Calculated properties

| Crystal | System | Functional | Remark | Result |
|---|---|---|---|---|
| polar o-phase (Pca21) ZrO2 (110) film with 8 layers of metal ions and vacuum on both sides | polar axis c, with 2 × (O replaced by 2 F) on each face per 37 Å² cell | r2SCAN+rVV10 | not checked against measurements | mean bond distance from surface O to its 3 nearest-neighbor cations 2.09 Å; mean net Bader charge of surface O coordinated to 3 metal atoms -1.31 e |
| vacuum-separated HfO2 (011) slab containing 8 cation layers and constructed from the monoclinic structure (space group P21/c) | with 5 H2O taken up on each face per 37 Å² cell | r2SCAN+rVV10 | not checked against measurements | mean bond distance from surface O to its 3 nearest-neighbor cations 2.08 Å; mean net Bader charge of surface O coordinated to 3 metal atoms -1.30 e; ⟨dM–OH⟩ for 1-coordinate surface OH 2.08 Å; average net charge from Bader analysis of surface OH coordinated to 1 metal center -0.69 e; mean metal–ligand bond length of surface OH species attached to 2 metal centres 2.14 Å; average Bader charge on surface OH groups coordinated to 2 metal atoms -0.68 e |